Simulation summary

Q: What does PBEsol give for the band of the wag of NH2 bonded to Hf and Si (mixed with the twist of NH2 bonded to Hf and Si; the highest in wavenumber of 4 such; one mode per cell) at the reacting site after the step N-H* + HfBr4 → N-HfBr3* + HBr on (0001) face of beta-Si3N4 carrying 6.0 NH2 sites and 6.0 NH sites per nm² (1.5 nm² cell) (remark: not checked against measurements; the product may have lower forms; rough, from few k-points)?
A: The infrared intensity (per cell, summed over both in-plane directions) is 320 km/mol.

Task: estimate the rev-vdW-DF2 result for the band of the rock of CH3 bonded to C (mixed with the rock of CH2 bonded to C and N; the 2nd highest in wavenumber of 3 such; one mode per cell) at the reacting site after the step O-H* + SiMe3(NEt2) → O-SiMe2(NEt2)* + CH4 on α-cristobalite SiO2(101) surface with 4.9 single silanol groups per nm² (1.6 nm² cell) (remark: not checked against measurements; the product may have lower forms).
Answer: infrared intensity (per cell, field normal to the surface) 1.3 km/mol